Simulation summary

formula	case	theory	remark	removal energy (at the easiest site found, with any ligands taken from the surface) [eV]
Si(110), with one H on each top Si atom, after replacing 4.8 H per nm² by F	removal of one surface atom as SiF2(g), 1.25 nm² cell	r2SCAN+rVV10	not checked against measurements; an upper bound	4.60